DFT results

Rh(111) [Fm-3m] contact on Li2O(111) [Fm-3m] by r²SCAN+rVV10 with HSE06 band edges (remark: this method failed a lab check: a barrier's change between two metals on one substrate) → n-SBH 4.67 eV, p-SBH 1.99 eV
a-Si0.6Ba0.4O1.6 on a Si3Ge substrate by r²SCAN with hybrid band edges (remark: a learned potential made the glass; this method failed its lab check) → ΔEc (barrier for electrons) 2.31 eV, ΔEv (barrier for holes) 4.079 eV
ScSi contact on Si(110), with Ge segregation by r²SCAN with HSE06 band edges (remark: this method failed its lab check) → n-SBH 0.48 eV, p-SBH 0.63 eV
TiN(111)/4H-SiC(0001) interface with Al substituted for Si, 3.05×10¹⁴ per cm² by r2SCAN meta-GGA (remark: the Fermi level reaches a band edge; the cell has a built-in field; an idealized interface; this method failed its lab check on Si and Ge) → n-type Schottky barrier height 2.63 eV, Schottky barrier height for holes -0.03 eV
Sb(0001) bonded to SiO2(100) (rutile type) by r²SCAN+rVV10 with HSE06 band edges → n-SBH 2.26 eV
Mo5Si3(110) [I4/mcm] contact on GaSe(0001) [P63/mmc] by r²SCAN+rVV10 with HSE06 band edges (remark: this method failed a lab check: a barrier's change between two metals on one substrate) → n-SBH 0.51 eV, p-SBH 1.28 eV
Cu(100) [Fm-3m] contact on FeP2(101) [Pnnm] by r²SCAN+rVV10 with HSE06 band edges (remark: this method failed a lab check: a barrier's change between two metals on one substrate) → n-SBH 0.88 eV, p-SBH 0.74 eV
YNi3 on GaAs(001) by r²SCAN with HSE06 band edges (remark: this method failed its lab check) → n-SBH 0.02 eV, p-SBH 1.21 eV
WNi4 on Ga2AsSb(110) by r²SCAN with HSE06 band edges (remark: this method failed its lab check) → n-SBH 0.17 eV, p-SBH 0.24 eV
a-Si0.8Al0.2O1.63N0.18 on a Si substrate by r²SCAN with hybrid band edges (remark: a learned potential made the glass; this method failed its lab check) → ΔEc (barrier for electrons) 2.473 eV, ΔEv (barrier for holes) 4.635 eV
Ca3Au on InGaP2(001) by r²SCAN with HSE06 band edges (remark: this method failed its lab check) → n-SBH 0.55 eV, p-SBH 1.18 eV
Pd(110)/α-In2Se3 monolayer (octahedral In down) by r²SCAN+rVV10 with HSE06 band edges (remark: this method failed a lab check: a barrier's change between two contacts, against spectra) → n-SBH -0.21 eV, p-SBH 1.748 eV